DFT results

TM run on BaCu2Al(010) surface (Pmmn, no. 59), 10.4 Å film (remark: doubtful) finished: density of states within about 0.2 eV of the Fermi energy = 0.660 states/eV per atom
PBEsol run on delafossite ScCuO2 (R-3m, no. 166), As_Cu center, 1 in 7 (remark: doubtful: differences from other cells or methods may come from unequal k-meshes, smearings or other settings) finished: maximum spin magnetic moment on a single atom = 0.282 Bohr magnetons
PET-OMAD-S (machine-learned potential) run on Ba3Pd3Ga2SiGe6 (Fmm2, no. 42) finished: incompressibility = 71 GPa
r2SCAN run on Sc4BiTe3 (Pmmm, no. 47) finished: V/N = 26.0 A^3/atom
vdW-DF run on YGaN2 (P3m1), (11-20) surface, 3.5 Å film (remark: doubtful: it includes the strain energy of another functional's geometry) finished: surface energy γ = 0.98 J m⁻²
evGW0@PBEsol run on Cu2SiSSe2 (Cmc21), (100) surface, 5.7 Å film finished: calculated direct band gap = 3.434 eV
HSE06 run on Au3Ag3In2(11-20) surface (P3m1, no. 156), 5.9 Å film finished: calculated band gap = 0.00 eV
GW (G0W0 from PBEsol) run on Cs3ClBr2 (P-3m1, no. 164), Br_Cl^{0} center, 24-atom cell finished: calculated widest band gap in the vicinity of the Fermi level = 6.725 eV, calculated energy separation between the highest filled and lowest empty states = 6.725 eV